Computed values

1. SiH2I adsorbed on (112)-oriented, Si-terminated tetragonal WSi2 after prior adsorption of 5.6 I atoms/nm², in-plane cell area 1.24 nm²: rev-vdW-DF2 (remark: the surface itself rearranges; the layer rearranges into a higher form than its reference, and a lower one may exist; an adsorbed state may be short-lived; the layer has a lower arrangement that the search missed; may include a further rebuilding of the surface) total net Bader charge summed over the adsorbate atoms 0.01 e, work function change upon adsorption, ΔΦ -0.14 eV, highest harmonic wavenumber of the adsorbate 2180 1/cm
2. amorphous phase of In-Ga-Zn-O with 3:2:1 cation stoichiometry, O atom (bonded to 2 In and 2 Zn; 3.32 Å from the defect) at interstitial H (charge -1; as H on metal; nearest metals In at 1.8 Å, In at 1.9 Å, Zn at 3.0 Å, In at 3.2 Å and Ga at 3.2 Å): r2SCAN meta-GGA (remark: such values missed their lab check; a learned potential made the glass; usually not the lowest form at this charge; includes a lasting rearrangement of the glass) ¹⁷O quadrupole coupling C_Q (eQV_zz/h) -2.53 MHz, electric-field-gradient (EFG) asymmetry η 0.84
3. a-GaZnO (Ga:Zn = 5:1), Ga atom (with a share of the trapped electrons; neighbours O at 1.89, 1.89 and 1.91 Å; nearest metal Ga at 2.41 Å; 1.41 Å from the defect) at an O vacancy (charge 0; the missing O was bonded to 3 Ga and 1 Zn; nearest metals Ga at 1.4 Å, Ga at 1.8 Å, Zn at 2.6 Å, Ga at 2.8 Å and Ga at 3.5 Å): LAK ΔSCF on r2SCAN geometries (remark: not checked against measurements; a learned potential made the glass; includes a lasting rearrangement of the glass) Ga 2p core-level shift (CLS) from the mean Ga binding energy in the pristine film -0.63 eV
4. the gas-phase abstraction Ru(CH2CHCHCH2)(PhEt) + Br → Ru(cyclo[C(CH2CH2)CHCHCHCHCH])(CH2CHCHCH2) + HBr, PhEt: ethylbenzene: ωB97X-D3(BJ) q_Ru (Hirshfeld, product 1) 0.32 e, interatomic distance R(Br-H) of the newly created bond in the second product 1.42 angstrom, Br-H Mayer BO (bond formed, product 2) 0.99, q_Hirshfeld(Br) in product 2 -0.10 e
5. hydroxylated bixbyite In2O3(111) surface with 3.4 bridging OH groups per nm², C atom (in CHO2; bonded to H and 2 O) of reacted HCOOH (split into CHO2 (on In) and H (on O)), adsorbate coverage of 0.56 per nm²: PBEsol ΔSCF on r2SCAN+rVV10 geometries (remark: not checked against measurements; other products may be lower; less sure, as electrons probably drifted into a level that the hole pulls down) ΔBE(C 1s) vs. C bonded to H and 2 O in HCOOH(g) -2.75 eV
6. ZnO(10-10) (wurtzite), fluorinated, 11.9 F per square nanometre, O atom (bonded to H and C; donating an H bond to O) of intact adsorbed hexafluoroacetylacetone (enol), adsorbate coverage of 0.75 per nm²: r2SCAN on r2SCAN+rVV10 geometries (remark: the surface is metastable, as it has a lower form; at best metastable, as a reacted form is lower; a bond of the surface opens; less sure, as electrons probably drifted into a level that the hole pulls down) atoms-in-molecules (AIM) charge on O with the core vacancy present and its charge counted -0.73 e, adsorbate's uptake of Bader electrons in response to core ionisation (overstates the charge transfer) 0.17
7. amorphous-phase Ti72Al18C10, quenched from the liquid, stationary atoms: PBEsol + Kubo-Greenwood (remark: the same calculation in r2SCAN missed its lab check on glasses; a learned potential made the glass) residual dc resistivity 181 μΩ-cm
8. diamond-cubic Ge, substitutional C atom next to a monovacancy, at the measured lattice, charge -3, spin 1/2, about Cs symmetry, nucleus: C with 3 Ge at 1.99 to 2.00 Å, part of the defect and with the most spin: HSE06 hybrid DFT isotropic HFCC for ¹³C 97.6 MHz, dipolar ¹³C hyperfine coupling constant T (A∥ = a_iso + 2T) 52.8 MHz, ∫(ρ↑ − ρ↓) dV over the atom's Voronoi cell 0.614 electrons, integrated s spin density inside the atomic PAW sphere 0.024 electrons, PAW-sphere p spin population of the atom 0.305 electrons